A Ti atom (in I3Ti; bonded to 3 I, and to 4 W of the surface) of reacted TiI4 (split into I3Ti (on W) and I (on W)) on bare W(110) slab (coverage = 0.88/nm2) was studied in r²SCAN ΔSCF on r²SCAN+rVV10 geometries (remark: not checked against measurements; other products may be lower; less sure for a transition metal in a compound), where its core-level Ti 2p3/2 binding-energy shift (relative to Ti bonded to 4 I in gaseous titanium tetraiodide, after adding the adsorbate-free surface's work function) equals -4.14 eV, its initial-state part of the Ti 2p3/2 shift (relative to Ti bonded to 4 I in gaseous titanium tetraiodide, after adding the adsorbate-free surface's work function) equals -1.41 eV and its final-state (screening) part of the Ti 2p3/2 shift (relative to Ti bonded to 4 I in gaseous titanium tetraiodide, after adding the adsorbate-free surface's work function) equals -2.73 eV.
A surface Ti atom (bonded to 8 Si, and to S of the adsorbate; 0.1 Å below the adsorbate-free surface's top heavy atom) beside reacted SOCl2 (split into S (on Si and Ti), O (on Si and Ti) and 2 × Cl (on Ti)) on pristine C54 TiSi2(001) (coverage = 0.64/nm2) was studied in RPBE ΔSCF on r²SCAN+rVV10 geometries (remark: its lab check passed, but had no case like this; the thin slab distorts; the surface is metastable, as it has a lower form; other products may be lower), where its Ti 2p3/2 binding energy shift relative to the substrate peak equals 0.43 eV.